{"compound": "initially bare Nb(110), after adsorbing 13.0 S per nm²", "system": "0.92 nm² cell", "method": "r2SCAN+rVV10", "remark": "a rebuilt layer, which a real surface needn't reach", "mean Bader charge of added S bonded to 5 Nb [e]": -1.16, "mean length of the S-Nb bonds formed by added S with Nb coordination number 5 [Å]": 2.597}
{"compound": "(110) face of W carrying half a monolayer of O adatoms in threefold hollows with 2×1 periodicity, following adsorptive uptake of 7.1 F per nm²", "system": "1.13 nm² cell", "method": "r2SCAN+rVV10", "remark": "a rebuilt layer, which a real surface needn't reach", "mean Bader charge of added F bonded to 2 W [e]": -0.68, "mean length of the F-W bonds formed by added F with W coordination number 2 [Å]": 2.107}
{"compound": "Cl-adsorbed In₀.₅Ga₀.₅As(110) (θ = 11.0 Cl/nm², initially adsorbate-free surface)", "system": "1.46 nm² cell", "method": "r2SCAN+rVV10", "remark": "a rebuilt layer, which a real surface needn't reach; the alloy is an ordered stand-in", "average Bader charge of added Cl bonded to 2 In, at least one of which lies more than 0.6 Å above it [e]": -0.60, "average Cl-In bond length for added Cl bonded to 2 In (at least one of them more than 0.6 Å above the Cl) [Å]": 2.554}
{"compound": "silver (111) surface, bare before adsorption, with 27.8 × 10¹⁴ F atoms/cm² adsorbed", "system": "0.86 nm² cell", "method": "r2SCAN+rVV10", "remark": "a rebuilt layer, which a real surface needn't reach", "average Bader charge of added F bonded to 5 Ag, at least one of which lies more than 0.6 Å above it [e]": -0.72, "average F-Ag bond length for added F bonded to 5 Ag (at least one of them more than 0.6 Å above the F) [Å]": 2.408}